First-principles data

Compound  Space group  System  Theory  Result
Ca₂LiNPd  P4/mmm  -  r2SCAN  Li–N nearest-neighbor distance 1.96 Å; Ca–N nearest-neighbor distance 2.42 Å; Ca–Pd nearest-neighbor distance 3.11 Å
Ag₂AuSn₄  C2/m  -  r2SCAN  bandwidth of hyperbolic dispersion 0.00 eV; mean imaginary part of the interband dielectric function from 800 to 2500 nm 63
RuTaZn  Cmcm  -  r2SCAN  ρ × λ (worst axis) 30.1 ×10⁻¹⁶ Ω m²
BaAu3Sn  P4/nmm  -  r2SCAN  unscreened plasma frequency 4.62 eV; √⟨v_F²⟩ 6.73 ×10⁵ m/s; ρλ 17.4 ×10⁻¹⁶ Ω m²; smallest intraband plasma frequency 4.16 eV; highest plasma frequency ωp in any direction 5.43 eV; electrical resistivity times electron mean free path (ρ·λ) for transport along the best axis 14.1 ×10⁻¹⁶ Ω m²
AgCl₅K₂Sr  Cmc2₁  -  r2SCAN + SOC  band gap Eg including spin-orbit coupling (r2SCAN) 3.54 eV
AuGaMg₂Se₄  I4̄2m  -  r2SCAN+rVV10  ΔHf -0.89 eV atom⁻¹
GaMo₃S₈V  R3m  -  r2SCAN + SOC  magnetocrystalline anisotropy constant -1.27 MJ/m³; magnetic anisotropy energy (MAE) -1.8 meV per magnetic atom; spin magnetization 0.10 T
NiPtTe₄  P2/m  -  r2SCAN+rVV10  Bader partial charge averaged over Ni sites 0.09 e; Bader partial charge averaged over Pt sites -0.46 e; Bader partial charge averaged over Te sites 0.09 e
Ag₂F₉HgRb₃  P3̄m1  -  HSE06  largest magnitude of the magnetisation integrated over one Ag-centred atomic sphere 0.53 μ_B; largest magnitude of the magnetisation integrated over one F-centred atomic sphere 0.16 μ_B
Bi₂SbTe₃  P3̄m1  -  r2SCAN+rVV10  450 nm reflectance 75 %; 550 nm reflectance 72 %; 633 nm reflectance 70 %; 650 nm reflectance 69 %
SrPd3Pt2  P6/mmm  -  r2SCAN  450 nm reflectance 59 %; 550 nm reflectance 64 %; 633 nm reflectance 61 %; 650 nm reflectance 63 %
Mg₄Pt₂Sr  P4₂/mnm  -  r2SCAN  bandwidth of hyperbolic dispersion 0.00 eV; mean imaginary part of the interband dielectric function from 800 to 2500 nm 33
Ag3Au2Zn  Cmmm  -  r2SCAN  ρ × λ (worst axis) 10.1 ×10⁻¹⁶ Ω m²
MnPd₃Sn  C2/c  -  r2SCAN  DOS(EF) 0.35 per eV per atom
Co₇Fe₂Sc₃  R3̄m  -  r2SCAN  zz component of the Fe electric-field-gradient tensor in its principal axis system -5.03 ×10²¹ V/m²; iron electric field gradient (EFG) asymmetry parameter 0.00
AcO₃V  Imma  -  r2SCAN+U  mean Ac Bader volume 19.9 Å^3; mean V Bader volume 7.5 Å^3; mean O Bader volume 11.9 Å^3
In₁₂La₃Sc  P4/mmm  -  r2SCAN  elastic stiffness constant C11 90.0 GPa; elastic stiffness constant C12 38.8 GPa; elastic stiffness constant C13 39.4 GPa; elastic stiffness constant C33 88.7 GPa; elastic stiffness constant C44 32.5 GPa; elastic stiffness constant C66 29.1 GPa
NiSb₂Y₂  P6₃/mmc  -  HSE06  calculated electronic band gap Eg with SOC included 0.00 eV
CuF₆La  R3̄m  -  r2SCAN  Bader partial charge averaged over La sites 2.46 e; Bader partial charge averaged over Cu sites 1.76 e; Bader partial charge averaged over F sites -0.70 e
Ba₂MgPt₄Sn₃  P4̄m2  -  r2SCAN  per-atom electron population of the occupied Ba(5p) states 6.0; barium 5p band centre (filled states only, Fermi level at zero) -13.46 eV; per-atom electron population of the occupied Pt(5d) states 9.2; platinum 5d band centre (filled states only, Fermi level at zero) -3.16 eV; per-atom electron population of the occupied Sn(5s) states 1.6; tin 5s band centre (filled states only, Fermi level at zero) -7.61 eV
Br₄ClPd  P1̄  -  r2SCAN+rVV10  effective mass of electrons 7.40 m_0
SeV  P6₃/mmc  -  r2SCAN  density-of-states mass of conduction electrons 5.5 m_0; Nc at room temperature 3.3e+20 per cm³; CB1–CB2 separation within the CBM spin channel 0.00 eV; valence-band hole effective mass 2.7 m_0; hole density-of-states effective mass 5.2 m_0; effective density of states at the valence band edge at room temperature 2.9e+20 per cm³
Mg2ZrPd8  C2/m  -  r2SCAN  magnitude of CQ(Zr) 3.85 MHz; highest nuclear quadrupole resonance frequency of zirconium 1.03 MHz
Ca3Pt7Al2  R-3m  -  r2SCAN  450 nm reflectance 58 %; 550 nm reflectance 62 %; 633 nm reflectance 60 %; 650 nm reflectance 59 %
AlLa₂Pt₆Si  Pmmn  -  r2SCAN  per-atom electron population of the occupied La(5d) states 1.9; lanthanum 5d band centre (filled states only, Fermi level at zero) -3.36 eV; per-atom electron population of the occupied La(4f) states 0.2; lanthanum 4f band centre (filled states only, Fermi level at zero) -2.69 eV; per-atom electron population of the occupied Pt(5d) states 9.0; platinum 5d band centre (filled states only, Fermi level at zero) -3.65 eV
AlSe₃Y  Ama2  -  r2SCAN+rVV10  mean Y Bader volume 15.1 Å^3; mean Al Bader volume 6.5 Å^3; mean Se Bader volume 39.3 Å^3
Ba2In4Ga3Ge  P-4m2  -  r2SCAN  per-atom electron population of the occupied Ge(4p) states 2.9; germanium 4p band centre (filled states only, Fermi level at zero) -2.91 eV
Fe₂Ga₂V₃  R3̄m  -  r2SCAN  unscreened plasma frequency 2.07 eV; √⟨v_F²⟩ 1.96 ×10⁵ m/s; ρλ 23.6 ×10⁻¹⁶ Ω m²; smallest intraband plasma frequency 1.13 eV; highest plasma frequency ωp in any direction 2.40 eV; electrical resistivity times electron mean free path (ρ·λ) for transport along the best axis 17.7 ×10⁻¹⁶ Ω m²
matlockite-type FISr  -  -  r2SCAN+rVV10  effective mass of electrons 0.61 m_0
Ta3Ru5B2  P4/mbm  -  r2SCAN  volume per atom 13.2 Å³ per atom
Au₄Sb₄Sr₃  Immm  121Sb Mössbauer parameters  r2SCAN+rVV10  mean isomer shift δ with respect to InSb -0.70 mm/s
MgRh₄Sc₂Zr  R3̄m  -  r2SCAN  unscreened free-carrier plasma energy ħω_p 3.92 eV; minimum unscreened ħω_p over polarizations 3.76 eV; position of the lowest plasmon resonance 11.98 eV; plasmonic FOM (−Re ε/Im ε) at 633 nm 0.35; solar absorptivity of the opaque material 43 %; visible light transmittance of a 10 nm film 41 %